Computed values

LAK on r²SCAN geometries predicts that a Zn atom (bonded to 4 O; 3.27 Å from the defect) at an O vacancy (charge +2; the missing O was bonded to 1 In and 3 Zn; nearest metals Zn at 2.2 Å, In at 2.2 Å, Zn at 2.4 Å, Zn at 2.5 Å and Zn at 3.3 Å) in InGaZnO4 in the amorphous phase (remark: such values missed their lab check; a learned potential made the glass) has a ⁶⁷Zn quadrupolar coupling constant C_Q of 10.3 MHz.